Computed values

We ran r2SCAN+U on CuNiAlF6 (space group P-31c) and found that its mean Ni spin moment together with the spin it induces in its surroundings is 2 μ_B.
When Sr2EuI6 (space group C2/m) is calculated with r2SCAN+U, the mean Eu spin moment together with the spin it induces in its surroundings is 6.96 μ_B.
When Na2MgMnO4 (space group P2/m) is calculated with r2SCAN+U, the mean Mn spin moment together with the spin it induces in its surroundings is 3 μ_B.
When C12H32CuLi2O18 (space group P1) is calculated with r2SCAN+rVV10, the mean Cu spin moment together with the spin it induces in its surroundings is 1 μ_B.
When Sc2CrCo3 (space group P63/mmc) is calculated with r2SCAN meta-GGA, the mean Cr spin moment together with the spin it induces in its surroundings is 2.82 μ_B and the mean Co spin moment together with the spin it induces in its surroundings is 1.12 μ_B.
When AgMgCrF6 (space group P-31c) is calculated with r2SCAN+U, the mean Cr spin moment together with the spin it induces in its surroundings is 3 μ_B.
We ran r2SCAN+U on MnO(SO4) (space group C2/c) and found that its mean Mn spin moment together with the spin it induces in its surroundings is 3 μ_B.
When EuHCl (space group P4/nmm) is calculated with r2SCAN+U, the mean Eu spin moment together with the spin it induces in its surroundings is 6.99 μ_B.
We ran r2SCAN+U on In2AlCrO6 (space group R3) and found that its mean Cr spin moment together with the spin it induces in its surroundings is 3 μ_B.
We ran r2SCAN meta-GGA on AuSO4 (space group C2/c) and found that its mean Au spin moment together with the spin it induces in its surroundings is 1 μ_B.
We ran r2SCAN+U on SrZn2MnF8 (space group I-4) and found that its mean Mn spin moment together with the spin it induces in its surroundings is 5 μ_B.
When ZnCrF6 (space group R-3) is calculated with r2SCAN+U, the mean Cr spin moment together with the spin it induces in its surroundings is 2 μ_B.
We ran r2SCAN meta-GGA on Ag3PtCl2F6 (space group C2/m) and found that its mean Cl spin moment together with the spin it induces in its surroundings is 0.04 μ_B.
When VS (space group Cmcm) is calculated with r2SCAN meta-GGA, the mean V spin moment together with the spin it induces in its surroundings is 2.61 μ_B.
We ran r2SCAN meta-GGA on GdZnSbO (space group P4/nmm) and found that its mean Gd spin moment together with the spin it induces in its surroundings is 7 μ_B.
We ran r2SCAN meta-GGA on RuPt6Zn (space group P4/mmm) and found that its mean Ru spin moment together with the spin it induces in its surroundings is 2.03 μ_B.
When CrAsO4 (space group I41md) is calculated with r2SCAN+U, the mean Cr spin moment together with the spin it induces in its surroundings is 3 μ_B.
We ran r2SCAN meta-GGA on Ba2Fe2Si2C (space group C2/m) and found that its mean Fe spin moment together with the spin it induces in its surroundings is 1.54 μ_B.
When CaInMoF6 (space group P-31c) is calculated with r2SCAN+U, the mean Mo spin moment together with the spin it induces in its surroundings is 3 μ_B.
When Rb2MnF5 (space group P4/mmm) is calculated with r2SCAN+U, the mean Mn spin moment together with the spin it induces in its surroundings is 4 μ_B.
When CaPt2O6 (space group P-31m) is calculated with r2SCAN meta-GGA, the mean Pt spin moment together with the spin it induces in its surroundings is 1 μ_B.
When MnGaTeO6 (space group C2/c) is calculated with r2SCAN+U, the mean Mn spin moment together with the spin it induces in its surroundings is 4 μ_B.
When LiSrCoF6 (space group P2_1/c) is calculated with r2SCAN+U, the mean Co spin moment together with the spin it induces in its surroundings is 4 μ_B.
We ran r2SCAN+U+rVV10 on NiS2O6F2 (space group P-3) and found that its mean Ni spin moment together with the spin it induces in its surroundings is 2 μ_B.
We ran r2SCAN meta-GGA on K5V3Br12 (space group P-62m) and found that its mean V spin moment together with the spin it induces in its surroundings is 2.66 μ_B.
When CuMn3O8 (space group R-3m) is calculated with r2SCAN meta-GGA, the mean Mn spin moment together with the spin it induces in its surroundings is 2.65 μ_B.
When FrNi(SeO4)2 (space group P-1) is calculated with r2SCAN+U, the mean Ni spin moment together with the spin it induces in its surroundings is 1 μ_B.
We ran r2SCAN+U on Ca2CoWO6 (space group C2/m) and found that its mean Co spin moment together with the spin it induces in its surroundings is 3 μ_B.
We ran r2SCAN meta-GGA on Cs2TcO4 (space group Pnma) and found that its mean Tc spin moment together with the spin it induces in its surroundings is 1 μ_B.
We ran r2SCAN meta-GGA on La2FePt3Si4 (space group P-4m2) and found that its mean Fe spin moment together with the spin it induces in its surroundings is 2.58 μ_B.
When Rb2Co(H2P2O7)2·2H2O (space group P-1) is calculated with r2SCAN+U, the mean Co spin moment together with the spin it induces in its surroundings is 3 μ_B.
We ran r2SCAN+U+rVV10 on Tl2MnFeCl6 (space group C2/m) and found that its mean Mn spin moment together with the spin it induces in its surroundings is 5 μ_B and its mean Fe spin moment together with the spin it induces in its surroundings is 4 μ_B.